According to hybrid DFT (HSE06), tetragonal Hf2CrIr [P4/mmm, No. 123] has a calculated bandgap of 0.0 eV. At the r2SCAN+SOC level, orthorhombic WSnS3Se [Imm2, No. 44] shows an enthalpy of formation of -0.5 eV/atom. According to DFT (PBEsol), an Ag-on-Ta substitution (11-fold site) in orthorhombic pentatantalum trisilicide [Fmmm, No. 69] (site fraction 1/20) has a density of states N(E) averaged over approximately E_F ± 0.4 eV of 0.349 states/eV per atom. According to hybrid DFT (HSE06), a Pb-on-Nb substitution in Z phase (NbCrN) (site fraction 1/8) has a density of states N(E) averaged over approximately E_F ± 0.4 eV of 0.286 states/eV per atom. According to HSEsol, the trigonal SrYAu2Zn2(11-20) surface [P-3m1, No. 164] (4.5 Å slab) (remark: doubtful) has a density of states N(E) averaged over approximately E_F ± 0.2 eV of 0.705 states/eV per atom. At the DFT (r2SCAN) level, a neutral Sb interstitial in hexagonal Sc10Ga3Sb3 [P-62m, No. 189] (32-atom supercell, elemental reference states) shows a formation energy E_f of -0.8 eV. At the hybrid DFT (HSE06) level, a neutral vacant Hg site (site 2 of 3) in trigonal Cd2Hg3ZnSe6 [P3m1, No. 156] (36-atom supercell, elemental reference states) (remark: doubtful: it includes the strain energy of another functional's geometry) shows a formation energy E_f of 2.9 eV. At the WC level, tetragonal KHBr2 [I4/mcm, No. 140] shows an elastic stiffness coefficient c44 of 5.55 GPa, a ν_VRH of 0.266, a polycrystalline longitudinal sound velocity of 2.790 km/s, a transverse elastic wave velocity in the polycrystal of 1.575 km/s and an elastic Debye temperature θ_D of 173.2 K.